With DFT (LDA), we obtain for TiHf<sub>2</sub>SSe<sub>5</sub> (Cm, #8) (remark: doubtful: it includes the strain energy of another functional's geometry) a formation energy of -1.30 eV/atom.